Simulation summary

* GeSb2Se4, neutral V_Sb (site 1 of 2) in a sheet, 28-site supercell: r2SCAN+rVV10 (remark: doubtful) workfunction 5.5 eV
* InCu2AlO4(11-20) slab (P-3m1), film 6.2 angstroms in thickness: PBE VBM depth below vacuum 4.7 eV